Calculated properties

N2 as a molecular interstitial in a low-density model of amorphous InGaZnO4 at 4.75 g/cm³ (site next to a void, relaxing at q = 0 to an N2 molecule with no N–metal bonds, Fermi level at the CBM, referenced to gas-phase N2) was studied in DD-PBE0 (remark: a learned potential made the glass; not checked against measurements; without dispersion; one site in one model), where its formation energy of the defect in the 0 charge state equals -0.02 eV.
a WSe2/MoSe2/WSe2 trilayer with AbA CaC AbA stacking (stacking listed bottom to top, anions in uppercase, layers strained to a common in-plane lattice constant) was studied in optB86b-vdW (remark: not checked against measurements), where its unit-cell parameter equals 3.295 angstrom, its layer-layer binding energy per vdW interface equals 24.82 meV Å⁻², its electrostatic potential offset between vacuum plateaus (top minus bottom) equals 0.0 mV and its out-of-plane 2D polarization (positive upward) equals 0.000 pC/m.